DFT results

In6Se5S, sheet, +1% uniaxial strain along a shortest lattice vector / r²SCAN / electron affinity χ 4.36 eV